{"compound": "NaSr₆Mg₂₃(111) surface", "space_group": "Fm-3m, cubic", "method": "r2SCAN", "surface energy [J/m²]": 0.6}
{"compound": "Ho₂O₂(SO₄) (holmium oxysulfate)", "space_group": "C2/c, monoclinic", "system": "(101) face", "method": "r2SCAN", "surface energy [J/m²]": 0.8}
{"compound": "WO3", "space_group": "P6", "system": "(12-30) surface", "method": "r²SCAN+U", "remark": "perhaps lowered by a distortion", "surface energy [J/m²]": 0.5}
{"compound": "HfZnGa₂(101) surface", "space_group": "P4/mmm, tetragonal", "method": "r2SCAN", "surface energy [J/m²]": 1.5}
{"compound": "Mn₂FeB₄(121) surface", "space_group": "Immm, orthorhombic", "method": "r2SCAN", "surface energy [J/m²]": 2.0}
{"compound": "MgSiAs₂ (magnesium silicon arsenide)", "space_group": "P-42c, tetragonal", "system": "(101) face", "method": "r2SCAN", "surface energy [J/m²]": 0.8}
{"compound": "Cs₄RbSiBiAs₂(101) surface", "space_group": "P2₁/m, monoclinic", "method": "r2SCAN", "surface energy [J/m²]": 0.2}
{"compound": "Co₃Ni₃CuSi₁₄(3-1-24) surface", "space_group": "R3, rhombohedral", "system": "spin polarization neglected", "method": "r2SCAN", "surface energy [J/m²]": 1.5}
{"compound": "GeO₂ (germanium oxide)", "space_group": "Pbcn, orthorhombic", "system": "(011) face", "method": "r2SCAN", "surface energy [J/m²]": 1.4}
{"compound": "KFeOS", "space_group": "Cmcm", "system": "(010) surface", "method": "r2SCAN", "surface energy [J/m²]": 0.2}
{"compound": "CuInP₂Se₆ (copper indium selenophosphate)", "space_group": "P-31c, trigonal", "system": "(10-13) face", "method": "r²SCAN+rVV10", "remark": "perhaps lowered by a distortion", "surface energy [J/m²]": 0.3}
{"compound": "La₃Al₂O₇(102) surface", "space_group": "I4/mmm, tetragonal", "method": "r²SCAN+rVV10", "surface energy [J/m²]": 1.6}
{"compound": "γ-calcium orthogermanate(121) surface", "method": "r2SCAN", "surface energy [J/m²]": 1.1}
{"compound": "LuCuTe2", "space_group": "P3m1", "system": "(01-13) surface", "method": "r2SCAN", "surface energy [J/m²]": 0.3}
{"compound": "NaSbTe₂(10-17) surface", "space_group": "R-3m, rhombohedral", "method": "r²SCAN+rVV10", "surface energy [J/m²]": 0.4}
{"compound": "Hf₃In₂P₂(10-14) surface", "space_group": "R-3m, rhombohedral", "method": "r2SCAN", "surface energy [J/m²]": 0.7}
{"compound": "Tl2LuSc5Te10", "space_group": "C2/m", "system": "(10-1) surface", "method": "r2SCAN", "surface energy [J/m²]": 0.3}
{"compound": "MgTa₃N₄(20-21) surface", "space_group": "P6₃/mmc, hexagonal", "method": "r2SCAN", "surface energy [J/m²]": 2.5}
{"compound": "Ca3WO6", "space_group": "Pc", "system": "(010) surface", "method": "r²SCAN+U", "surface energy [J/m²]": 1.2}
{"compound": "MgSi₇C₇(11-20) surface", "space_group": "P3m1, trigonal", "method": "r2SCAN", "surface energy [J/m²]": 2.9}
{"compound": "α-WB", "space_group": "I41/amd", "system": "(112) surface", "method": "r2SCAN", "surface energy [J/m²]": 2.4}
{"compound": "Y₂Tc₃Ru(10-12) surface", "space_group": "P6₃/mmc, hexagonal", "method": "r2SCAN", "surface energy [J/m²]": 2.1}
{"compound": "LaOs₃IrSb₁₂(10-11) surface", "space_group": "R-3, rhombohedral", "method": "r2SCAN", "remark": "may be polar", "surface energy [J/m²]": 1.2}
{"compound": "K2Au3", "space_group": "Immm", "system": "(001) surface", "method": "PBEsol", "surface energy [J/m²]": 0.2}